Calculated properties

formula	system	functional	remark	result
β-Si3N4(0001) with surface group densities of 6.0 nm⁻² for OH and 6.0 nm⁻² for NH	etch step (*N)2(*NH)SiF + HF(g) → (*N)(*NH)SiF2 + *NH (HF breaking the Si-N back bond (to *N)), 1.50 nm² surface cell	transition-state theory on HSE06-D3(BJ)//r²SCAN+rVV10 with a CCSD(T) cluster correction	r2SCAN+rVV10 missed its lab check on barriers; a higher saddle may lie on the way; the saddle may be that of another motion; the surface is metastable, as it has a lower form	log10 of the rate constant in s⁻¹ for passage from the adsorbed state through the TS at 25 °C -12.6; log10 of the rate constant in s⁻¹ for passage from the adsorbed state through the TS at 250 °C -2.2; log10 of the rate constant in s⁻¹ for passage from the adsorbed state through the TS at 600 °C 3.4
α-cristobalite SiO2(101) with 4.9 single silanols per nm²	reaction Al-O-H* + Zr(NMe2)4 → Al-O-Zr(NMe2)3* + HNMe2 (next cycle's ligand exchange; following O-H* + AlMe3 → O-AlMe2* + CH4 and then O-AlMe2* + H2O → O-AlMe(OH)* + CH4 and then O-AlMe(OH)* + H2O → O-Al(OH)2* + CH4; the grafted Al is bonded to one O and one OH of the surface), 1.63 nm² cell	transition-state theory on rev-vdW-DF2//r²SCAN+rVV10	r2SCAN+rVV10 missed its lab check on barriers; a lower path may exist; other bonds change too; the products lie above the transition state; the starting surface has a lower form	lg(k/s⁻¹) for passage over the barrier from the adsorbed state at 100 °C 7.4; lg(k/s⁻¹) for passage over the barrier from the adsorbed state at 200 °C 8.7; lg(k/s⁻¹) for passage over the barrier from the adsorbed state at 300 °C 9.5; lg(k/s⁻¹) for passage over the barrier from the adsorbed state at 400 °C 10.0